Simulation summary

At the DFT-HSE06 level, AsBiGaP (space group Pmm2) shows a calculated bandgap of 0.00 eV.
According to SevenNet-l3i5 (machine-learned potential), ordered W<sub>0.5</sub>Mo<sub>0.5</sub>O<sub>3</sub> (space group P4/nmm) (+0.5% isotropic strain within the (001) plane) has an energy relative to the unstrained structure of 0.880 meV per atom and a mean biaxial stress (tension positive) of 1.939 GPa.